Within LDA, intermetallic SrHgBi (P63mc, hexagonal) is found to have a calculated band gap of 0.0 eV.
TaRuSi (tantalum ruthenium silicide) (P-6m2, hexagonal) was studied in LDA (remark: doubtful: it includes the strain energy of another functional's geometry), where its energy of formation equals -0.5 eV/atom.
ordered Cs0.5Rb0.5AgCdSe2 (P-4m2, tetragonal) (superlattice with a 1 + 1 repeat) was studied in HSE, where its volume equals 29 Å³/atom.
Mo2SiP (P21/c, monoclinic) (superlattice with a 2 + 2 repeat) was studied in r²SCAN, where its density equals 7.084 g/cm³, its mean distance to the nearest neighbour equals 2.479 Å, its lattice constant a equals 6.445 Å, its lattice constant b equals 6.437 Å, its lattice constant c equals 5.672 Å and its β of the conventional cell equals 90.11 °.
ordered Hg0.75Zn0.25Se0.5Te0.5 (P3m1, trigonal) was studied in GGA-PBEsol, where its elastic constant C44 equals 13.11 GPa, its highest zone-centre vibration of the computed cell equals 209.3 cm⁻¹, its Poisson's ratio (Hill average) equals 0.356, its longitudinal speed of sound in a polycrystal equals 3.021 km/s, its transverse speed of sound in a polycrystal equals 1.428 km/s and its elastic Debye temperature equals 153.8 K.
Within r²SCAN, BaPtSnGe2 (barium platinum tin germanide) (I4mm, tetragonal) is found to have an energy of formation of -0.7 eV/atom.
intermetallic Ta2Zn3Pt3 (Pmc21, orthorhombic) (superlattice with a 2 + 2 repeat) was studied in HISS, where its density of states within about 0.4 eV of the Fermi level equals 0.393 states/eV per atom.
ordered Ba0.5Sr0.5NiZnSiGe (C222, orthorhombic) (superlattice with a 1 + 1 repeat) was studied in PET-OMat-S (machine-learned potential), where its volume equals 19 Å³/atom.
Within r²SCAN, Zr8NiPtAlGa (P4, tetragonal) (superlattice with a 2 + 2 repeat) is found to have a density of 7.457 g/cm³, a mean distance to the nearest neighbour of 2.753 Å, a lattice constant a of 6.707 Å, a lattice constant c of 10.70 Å, a mean distance from Ga to its 10 nearest neighbours of 2.849 Å and a mean distance from Al to its 10 nearest neighbours of 2.865 Å.
Within SevenNet-l3i5 (machine-learned potential), Mg2YLuAu4Zn4 (P2/c, monoclinic) (superlattice with a 2 + 2 repeat) is found to have a shear modulus (Hill average) of 15.31 GPa, a Young's modulus (Hill average) of 43.14 GPa, a Poisson's ratio (Hill average) of 0.409, a longitudinal speed of sound in a polycrystal of 3.205 km/s, a transverse speed of sound in a polycrystal of 1.257 km/s and an elastic Debye temperature of 157.7 K.
Within MACE-MPA-0+D3(BJ) (machine-learned potential), LiLa2AuO2TeS (Pmm2) (1 + 1 superlattice) is found to have a volume of 19 Å³/atom.
Within BEEF-vdW, TiNbCoNiCu2 (P3m1, trigonal) (superlattice with a 1 + 1 repeat) is found to have an energy of formation of -0.1 eV/atom.
Within PBEsol+DMFT, RhAl4 (I4/m) is found to have a calculated band gap of 0.0 eV.
cubic perovskite YAlO3 (Pm-3m) was studied in r²SCAN, where its hole mass (harmonic mean over directions) equals 0.756 m_e and its median energy of the optical transitions equals 9.125 eV.
LiAu2 (Fd-3m) was studied in GGA-PBEsol, where its density of states within about 0.4 eV of the Fermi level equals 0.264 states/eV per atom.
TaAsP (Cm, monoclinic) was studied in HSE, where its energy of formation equals -0.7 eV/atom.
intermetallic Y2Co3Ru3Ni4 (P6/mmm, hexagonal) (superlattice with a 1 + 1 repeat) was studied in PET-OMat-S (machine-learned potential), where its volume equals 15 Å³/atom.
Within MS-PBEl, Y6AsPTe4 (P2/m) (1 + 1 superlattice) (remark: doubtful: it includes the strain energy of another functional's geometry) is found to have an energy of formation of -1.5 eV/atom.
Within GGA-PBEsol, A15 V3Al is found to have an energy of formation of -0.1 eV/atom.
ZrSnS2Te2 (Cm, monoclinic) was studied in HSE06+D3(BJ), where its calculated band gap equals 0.0 eV.
Within PBEsol0, SbInO3 (R3c, rhombohedral) is found to have a calculated band gap of 4.8 eV.
ReGaSi (rhenium gallium silicide) (P4/nmm, tetragonal) was studied in r2SCAN-L (remark: doubtful), where its hole mass (harmonic mean over directions) equals 0.214 m_e.
Within r²SCAN, ordered CsPbAs0.5P0.5 (R3m, rhombohedral) (superlattice with a 1 + 1 repeat) is found to have a volume of 37 Å³/atom.
Within GGA-PBEsol, ordered Hf0.5Ti0.5CoB3 (Amm2, orthorhombic) (superlattice with a 1 + 1 repeat) is found to have an energy of formation of -0.8 eV/atom.